Simulation summary

| formula | symmetry | system | functional | substitution energy E_sub [eV] |
|---|---|---|---|---|
| Pt2Al | Pnma, no. 62 | tin incorporated on the aluminum sublattice (SnAl), 1 in 8 | DFT-r2SCAN | 1.83 |